C14 zirconium dialuminide
functional: r²SCAN
width of the hyperbolic range of photon energy: 0.00 eV
chroma C*: 0.0
lightness L*: 78.4
redness a*: 0.00
yellowness b*: 0.0
least plasma energy over polarisations: 2.12 eV